Computed values

r2SCAN+D3(BJ) predicts that CO2-III (under uniaxial strain of -2.4% in the [100] direction) has a directional harmonic mean hole mass ⟨1/m_h*⟩⁻¹ of 2.638 m₀, a strain energy E_s of 0.751 meV per atom and a σ (uniaxial, tension positive) of -0.414 GPa. When unstrained Si (phase not stated) is measured, the hole mass is 0.16 m_e (lowest hole mass). LDA gives hexagonal diamond Si (shear strain of +2.25% between the [0001] and [1-100] directions) (remark: doubtful: the gap is so narrow that the bands may be inverted) a directional harmonic mean hole mass ⟨1/m_h*⟩⁻¹ of 0.267 m₀. AK13 predicts that CsGaSe3 (space group Cc) (+3% shear strain between [100] and [010]) has a directional harmonic mean hole mass ⟨1/m_h*⟩⁻¹ of 3.326 m₀. PBEsol predicts that monoclinic ordered Mg0.2Cd0.4Zn0.4O (space group Cm, No. 8) has a directional harmonic mean hole mass ⟨1/m_h*⟩⁻¹ of 0.310 m₀. r²SCAN gives trigonal ordered MgS0.5Se0.25Te0.25 (space group P3m1, No. 156) a directional harmonic mean hole mass ⟨1/m_h*⟩⁻¹ of 0.517 m₀. r²SCAN predicts that K5AgO2Se (space group P4/mmm) (+1% uniaxial strain along [001]) (remark: doubtful) has a directional harmonic mean hole mass ⟨1/m_h*⟩⁻¹ of 2.321 m₀. LDA predicts that rhombohedral In3Ga4P6As (space group R3m, No. 160) has a directional harmonic mean hole mass ⟨1/m_h*⟩⁻¹ of 0.147 m₀. LDA gives rhombohedral CsSnF3 (space group R3c, No. 161) a directional harmonic mean hole mass ⟨1/m_h*⟩⁻¹ of 1.257 m₀. r²SCAN gives rhombohedral TlInF6 (space group R-3, No. 148) (remark: doubtful) a directional harmonic mean hole mass ⟨1/m_h*⟩⁻¹ of 2.192 m₀. r²SCAN gives monoclinic Cd3S2Te (space group Cm, No. 8) ((001) biaxial strain, ε_∥ = +4.5%, ε_⊥ = 0) a directional harmonic mean hole mass ⟨1/m_h*⟩⁻¹ of 0.313 m₀, a strain energy E_s of 36.73 meV per atom and an average in-plane stress (σ_xx + σ_yy)/2 (tensile > 0) of 4.394 GPa. PBEsol predicts that trigonal In4Al2P3As3 (space group P3m1, No. 156) has a directional harmonic mean hole mass ⟨1/m_h*⟩⁻¹ of 0.147 m₀ and a median photon energy hν for optical transitions of 3.834 eV. rVV10 gives triclinic C6H14F2N2O10Sn2 (space group P-1, No. 2) (under 1 GPa pressure) (remark: doubtful) a directional harmonic mean hole mass ⟨1/m_h*⟩⁻¹ of 2.881 m₀.